{"formula": "a-InGaZnO4 obtained at a quenching rate of 3 K ps⁻¹", "case": "O atom (bonded to 1 In, 1 Ga and 1 Zn; 3.48 Å from the defect) at an O vacancy holding one H (charge -1; as H on metal; the missing O was bonded to 2 In and 1 Zn; nearest metals Zn at 1.4 Å, Ga at 1.5 Å, In at 2.4 Å, Zn at 2.9 Å and Zn at 3.5 Å)", "xc": "LAK on r2SCAN geometries", "remark": "such values missed their lab check; a learned potential made the glass; metals trap two of the electrons, and in HSE06 such forms are almost never as stable as charge +1", "¹⁷O quadrupole coupling C_Q (eQV_zz/h) [MHz]": 4.71}